| formula | space group | system | functional | remark | result |
|---|---|---|---|---|---|
| clean W(110) surface | - | reaction [C5H7O2]* + WCl5 → Cl* + [C5H7O2]WCl4* at a full inhibitor layer of acetylacetone (enol) (bound by Hacac → C5H7O2* + ½ H2; 2.7 per nm²), 1.48 nm² cell, gas at 10 Pa | transition-state theory on optB88-vdW//r2SCAN+rVV10 | not checked against measurements; from a constrained structure, not a true saddle; the adsorbed precursor is ionized, so this holds only at about one per cell; the product can fall back, so it assumes a further step that takes 1 s; the top may be a constrained point on the way into the layer; with estimated vibrations | log10 of the net rate per site in s⁻¹, ignoring competing reactions (250 °C) -7.7; log10 of the net rate per site in s⁻¹, ignoring competing reactions (400 °C) -9.1; log10 of the net rate per site in s⁻¹, ignoring competing reactions (550 °C) -9.9 |
| 4H-SiC | P63mc | P on Si's site next to a vacancy of C, 4H polytype, charge -1, on the C site with 4 Si at 1.89 Å and the Si site with 4 C at 1.89 to 1.90 Å, atom: P with 3 C at 1.86 to 1.88 Å, part of the defect | r2SCAN ΔSCF | such values missed their lab check, which had only other elements | core-level P 2p binding-energy shift (relative to P on Si's site at charge +1) -2.54 eV; initial-state part of the P 2p shift (relative to P on Si's site at charge +1) -2.28 eV; final-state (screening) part of the P 2p shift (relative to P on Si's site at charge +1) -0.26 eV |
| silicon–hydrogen bond cleavage in SiF3-H by HF under aqueous conditions | - | 3 further explicit waters, etchant at 1 mol/L, associative path | LC-ωPBE-D3(BJ)/SMD//B3LYP-D4 | this method missed its lab check; the change with temperature is unreliable | log10 of the Eyring rate per bond in s⁻¹ (80 °C, 1 mol/L of etchant) 4.3 |
| amorphous InGaZnO4 cooled from the melt at 270 K/ps | - | O atom (of a hydroxyl; neighbours Zn at 2.08 Å (which has 4 O), In at 2.22 Å (6 O), In at 2.25 Å (6 O); H at 0.971 Å; 0.97 Å from the defect) at interstitial H (charge +1; as a hydroxyl; nearest metals In at 2.7 Å, Zn at 2.8 Å, In at 2.8 Å, In at 3.1 Å and In at 3.1 Å) | r2SCAN with a full core hole | such values missed their lab check; a learned potential made the glass; includes a lasting rearrangement of the glass | shift of the onset of the O K-edge absorption (relative to the same atom without the defect) 2.28 eV; shift of the centroid of the O K-edge absorption (relative to the same atom without the defect) 1.25 eV |
| the gas-phase dissociation GeMe3Cl → GeMe3 + Cl | - | - | CCSD(T)//ωB97X-D3(BJ) | not checked against measurements | bond dissociation energy at 0 K 4.50 eV |
| gaseous pentakis(dimethylamido)niobium (Nb(NMe2)5) | - | C atom (bonded to 3 H and N; one of 10 alike), isolated molecule | r2SCAN ΔSCF on r2SCAN+rVV10 geometries | its lab check passed, but lacked some of these elements | core-level C 1s binding energy (from the vacuum level, calibrated to one measured line) 290.57 eV; core-level C 1s binding-energy shift (relative to C bonded to 4 H in gaseous CH4) -0.27 eV; initial-state part of the C 1s shift (relative to C bonded to 4 H in gaseous CH4) 0.84 eV; final-state (screening) part of the C 1s shift (relative to C bonded to 4 H in gaseous CH4) -1.11 eV |
| (001)-oriented anatase TiO2 after surface hydroxylation (4.7 × 10¹⁴ terminal OH groups/cm²) | - | C atom (in C11H24HfN3; bonded to H, 2 C and Hf; one of 5 alike) of reacted HfCp(NMe2)3 (turned into C11H24HfN3 (with H from the slab, on O)), coverage 0.78 per nm² | r2SCAN on r2SCAN+rVV10 geometries | the real surface's full reconstruction is left out; other products may be lower | Bader charge of C (ground state) -0.20 e; Bader charge of C (with the core hole, counting its charge) -1.28 e; adsorbate's gain of Bader electrons with the core hole (which overstates the charge transfer) 0.09; range of the initial-state C 1s shifts over the like atoms (highest less lowest) 0.17 eV |
| HfSi | Pnma | Si vacancy | r2SCAN + transition-state theory with r2SCAN vibrations | this method missed its lab check on diffusion in compounds | log10 of the defect's own diffusion coefficient in cm²/s at 300 °C (along a) -32.1 |
| coherently strained Os on Pd(110) | - | - | RPBE | the same calculation in r2SCAN+rVV10 missed its lab check on wetting; the program warned about an electronic state; the slab's magnetism may be an artefact | energy per atom to add monolayer 1 from the unstrained bulk metal (negative if it wets) 1.81 eV; energy per atom to add monolayer 2 from the unstrained bulk metal -0.18 eV; energy per atom to add monolayer 3 from the unstrained bulk metal 0.34 eV; change in surface energy from the first monolayer, against the bulk metal 2.59 J/m²; binding energy per atom of the first monolayer against free atoms (positive if bound) 5.79 eV; energy per atom to bury the first monolayer under the substrate's top layer -0.82 eV |
| 16-formula-unit anatase TiO2 supercell with 1 Ge substituted for Ti | - | stress-free | r2SCAN+rVV10 | this method missed its lab check; these methods wrongly put other TiO2 phases below rutile | energy relative to the rutile phase 9.5 meV per formula unit |
| cubic copper | #225 | unsupported (100) film with a thickness of 5.01 nm, made, 28 atomic layers, 300 K, current along [001] | r2SCAN | not checked against measurements | ballistic conductance per width 70.4 G₀/nm; ballistic conductance per cross-sectional area 1.09 ×10¹⁵ S/m²; ratio to the bulk's ballistic conductance per area 0.984; ratio to the bulk's conductivity (at the same constant relaxation time) 0.965 |
| cubic rhodium | #225 | (111) cleavage through a layer of substitutional Mg on Rh sites, 4.0 Mg per nm² or 1 per 4 primitive cells of the plane, neutral cell, cut between atomic planes 2.19 Å apart | r2SCAN | - | rigid separation energy (at a rigid opening of 0.25 Å) 0.401 J/m²; rigid separation energy (at a rigid opening of 0.45 Å) 1.009 J/m²; rigid separation energy (at a rigid opening of 0.49 Å) 1.138 J/m²; rigid separation energy (at a rigid opening of 0.65 Å) 1.646 J/m²; rigid separation energy (at a rigid opening of 0.9 Å) 2.357 J/m²; rigid separation energy (at a rigid opening of 1.4 Å) 3.357 J/m² |
| a-WO3 surface (4.1 OH nm⁻²) representing the native oxide of tungsten | - | bis(ethylcyclopentadienyl)ruthenium adsorbed on a full inhibitor layer of acetic acid (bound by AcOH + OH* → C2H3O2* + H2O; 3.4 per nm²), less one molecule per cell,, 1.46 nm² cell, gas at 10 Pa | transition-state theory on r2SCAN+rVV10 | not checked against measurements; its electronic state is in doubt; one patch of a glass that a learned potential made; with estimated vibrations | log10 of the equilibrium fractional coverage by the intact molecule, ignoring reactions (250 °C) -5.6 |
| wurtzite GaN | P63mc | Li on Ga's site next to a vacancy of N, in its lowest form at each charge | r2SCAN | not checked against measurements | relaxation volume (charge +1, Fermi level at the valence band top) 8.2 Å³; relaxation volume (charge +1, Fermi level at the conduction band bottom) 13.9 Å³; slope of the formation energy with tensile biaxial strain in the (001) plane (charge +1, Fermi level at the valence band top) -191 meV/%; slope of the formation energy with tensile strain under uniaxial stress along [100] (charge +1, Fermi level at the valence band top, minimum over orientations) -75 meV/%; slope of the formation energy with tensile strain under uniaxial stress along [100] (charge +1, Fermi level at the valence band top, maximum over orientations) -59 meV/% |
| free-standing (101) slab of polar orthorhombic (Pca21) HfO2 with 8 cation layers | - | polar axis c, with 3 NH3 taken up on each face per 36 Å² cell | r2SCAN+rVV10 | not checked against measurements; it may have no barrier to the lower form; some molecules are loosely bound and turn easily; sensitive to the arrangement of H; only metastable; the k-mesh can miss a band edge | ionisation energy (polarization's positive face) 2.69 eV; ionisation energy (polarization's negative face) 5.19 eV; electron affinity (polarization's positive face) 0.93 eV; electron affinity (polarization's negative face) 3.43 eV; calculated band gap (counting any surface states) 1.76 eV |
| amorphous In-Ga-O with In:Ga = 3:1 | - | O atom (bonded to 4 In; 2.86 Å from the defect) at an O vacancy holding two H (charge +2; as one H on metal and a hydroxyl; the missing O was bonded to 2 In and 2 Ga; nearest metals Ga at 2.0 Å, In at 2.2 Å, Ga at 2.2 Å, In at 2.7 Å and Ga at 3.4 Å) | LAK on r2SCAN geometries | such values missed their lab check; a learned potential made the glass | quadrupole coupling C_Q of ¹⁷O -2.55 MHz |
| diamond cubic silicon | #227 | complex of the C interstitial and substitutional Sb, charge +2, spin 1/2, about Cs symmetry, nucleus: Si with 4 Si at 2.29 to 2.36 Å, 3.39 Å from the atom with the most spin, mean of 2 alike | HSE06 | - | net spin on the atom (in its Voronoi cell) 0.039 electrons; net s spin on the atom (in its PAW sphere) 0.004 electrons; net p spin on the atom (in its PAW sphere) 0.017 electrons; net d spin on the atom (in its PAW sphere) 0.001 electrons |
| SiH2(GeH3)-H + CH3CO3H reaction in water (Si-H bond oxidation, SiGe cluster model) | - | 3 further explicit waters, etchant at 1 mol/L, multistep oxidation | B3LYP-D4/C-PCM | this method missed its lab check | Gibbs energy rise at 25 °C (between the two points that set ωB97M-V's barrier) 119.5 kJ/mol |
| gaseous ZrF3Cl | - | name: chlorotrifluorozirconium | CCSD(T)//ωB97X-D3(BJ) | not checked against measurements | adiabatic ionization energy 11.89 eV; adiabatic electron affinity 0.85 eV; anion vertical detachment energy 2.03 eV |
| amorphous In-Ga-O with In:Ga = 1:5 | - | Ga atom (bonded to 5 O at 1.84 to 2.17 Å), defect-free, quenched sample 1 | r2SCAN | such values missed their lab check; a learned potential made the glass; the sign means little, as η is near 1 | quadrupole coupling C_Q of ⁷¹Ga -24.7 MHz; field-gradient asymmetry η 0.90 |
| tetragonal (P42/nmc) ZrO2 with Sm on 12.5% of the cation sites and compensating vacancies on 3.12% of the O sites | - | stress-free, one quasi-random Zr28Sm4O62 cell | r2SCAN+rVV10 | the cell is held, and may deform if free | effective polar phonon frequency 205 cm-1 |
| AlN in the wurtzite structure | - | (0001) film at +2% biaxial strain | LDA | not checked against measurements | lattice constant a 3.150 Å; lattice constant c 4.880 Å |
| cubic aluminum phosphide | - | Zn at the Al position, charge -1, no free-carrier scattering, 1e20 defects/cm³ | PBEsol (partly with r2SCAN force constants) + T-matrix and Boltzmann transport | the same calculation in r2SCAN missed its lab check on dopants that give free carriers; the defect's scattering is probably a little low | lattice thermal conductivity at 200 K 72.0 W/(m K); lattice thermal conductivity at 400 K 36.7 W/(m K); lattice thermal conductivity at 600 K 24.9 W/(m K) |
| clean Mo(110) surface | - | H2 adsorbed on a full inhibitor layer of methanethiol (bound by MeSH → CH3S* + ½ H2; 7.8 per nm²), 1.54 nm² cell, gas at 10 Pa | transition-state theory on optB88-vdW//r2SCAN+rVV10 | r2SCAN+rVV10 missed its lab check on layers' densities and losses | log10 of the equilibrium fractional coverage by the intact molecule, ignoring reactions (250 °C) -6.5 |